Simulation summary

With ωB97X-D3(BJ), we obtain for the reaction of TiCl₂F₂ with HF to form TiClF₃ and HCl in the gas phase a distance between the newly bonded Ti and F atoms in the first product of 1.74 Å, a Ti–F Mayer bond order in the first product (new bond) of 1.00, a net atomic charge of Ti in the first product by Hirshfeld partitioning of 0.74 e, a length of the new hydrogen–chlorine bond in the second reaction product of 1.28 Å and a BO_Mayer(H–Cl) of the new bond in product 2 of 0.99.
With ωB97X-D3(BJ), we obtain for the bimolecular gas-phase insertion step GeH₂ + TiF₄ → Ti(GeH₂F)F₃ a reacting Ti-F bond length in reactant 1 of 1.74 Å, a Ti-F Mayer BO (reacting bond, reactant 1) of 0.98 and a first reactant's Hirshfeld charge on titanium of 0.84 e.